According to HSE06//r²SCAN+rVV10, hydroxylated rutile SnO2(110), with 4.7 terminal OH and 4.7 bridging OH per nm² (remark: a thin slab's edges, which may be those of its other face) has a valence band maximum relative to the vacuum level of -8.39 eV and a conduction band minimum relative to the vacuum level of -5.00 eV.
At the r²SCAN+rVV10 level, amorphous Al2O3 with 7.2 OH per nm² (remark: one small patch, and a learned potential made the glass; the surface is metastable, as it has a lower form; a thin slab's edges, which may be those of its other face) shows a valence band maximum relative to the vacuum level of -6.72 eV and a conduction band minimum relative to the vacuum level of -2.14 eV.
At the HSE06//r²SCAN+rVV10 level, β-Si3N4(0001) with 6.0 NH2 and 6.0 NH per nm² (remark: a thin slab's edges, which may be those of its other face) shows a valence band maximum relative to the vacuum level of -4.83 eV.
According to HSE06//r²SCAN+rVV10, α-quartz SiO2(10-10) with 7.6 vicinal silanols per nm² (remark: a thin slab's edges, which may be those of its other face) has a valence band maximum relative to the vacuum level of -9.40 eV and a conduction band minimum relative to the vacuum level of -1.85 eV.
According to r²SCAN+rVV10, bare rutile TiO2(110) (remark: depends on the slab's thickness; a thin slab's edges, which may be those of its other face) has a valence band maximum relative to the vacuum level of -7.53 eV and a conduction band minimum relative to the vacuum level of -5.30 eV.
At the HSE06//r²SCAN+rVV10 level, 4H-SiC(0001), with one H on each top Si atom (remark: a thin slab's edges, which may be those of its other face) shows a valence band maximum relative to the vacuum level of -6.51 eV and a conduction band minimum relative to the vacuum level of -3.08 eV.
According to rev-vdW-DF2, free-standing monolayer WS2 (2H) under 2% biaxial tension (remark: such values missed their lab check) has a valence band maximum relative to the vacuum level of -5.87 eV.
At the r²SCAN+rVV10 level, Si(110), with one H on each top Si atom (remark: a thin slab's edges, which may be those of its other face) shows a valence band maximum relative to the vacuum level of -4.82 eV and a conduction band minimum relative to the vacuum level of -3.59 eV.
According to dielectric-dependent range-separated hybrid r²SCAN, free-standing monolayer WSe2 (2H) under 4% biaxial tension (remark: such values missed their lab check) has a valence band maximum relative to the vacuum level of -5.85 eV.
According to r²SCAN+rVV10, free-standing monolayer SnSe (puckered) (remark: such values missed their lab check) has a valence band maximum relative to the vacuum level of -4.65 eV.
According to r²SCAN+rVV10 with spin–orbit coupling, free-standing monolayer 2H-MoS2 (remark: such values missed their lab check) has a valence band maximum relative to the vacuum level of -6.12 eV.
At the HSE06//r²SCAN+rVV10 level, amorphous Si2N2O with 1.7 NH2, 3.4 OH and 3.4 NH per nm² (remark: one small patch, and a learned potential made the glass; the surface is metastable, as it has a lower form; a thin slab's edges, which may be those of its other face) shows a valence band maximum relative to the vacuum level of -6.24 eV.